HI(ads) → H(ads) + I(ads) over Ru(0001) at 2.9 nm⁻² PF3 precoverage, 1.02 nm² cell / rev-vdW-DF2 (remark: this method missed its lab check on clean surfaces' barriers; the saddle is mainly another motion than the bond's breaking) / energy barrier for the surface reaction from the adsorbed initial state 0.03 eV / reverse reaction barrier with respect to separately adsorbed products 2.17 eV
reaction Rh(acac)(cod)* → Rh(CH3C(O)CHC(CH2)O)(cod)* + H* on Rh(111) precovered with 4.5 C2H5 per nm², 1.57 nm² cell, acac: acetylacetonate, cod: 1,5-cyclooctadiene / rev-vdW-DF2 (remark: this method missed its lab check on clean surfaces' barriers) / energy barrier for the surface reaction from the adsorbed initial state 0.96 eV / transition-state energy referenced to the vapour-phase reactant 0.19 eV